Calculated properties

| Compound | Symmetry | Functional | Remark | Highest-frequency Γ mode without LO–TO splitting [cm-1] |
|---|---|---|---|---|
| Mg2Zn3Se5 | I-4m2 | DFT (r2SCAN) | without LO-TO splitting | 349 |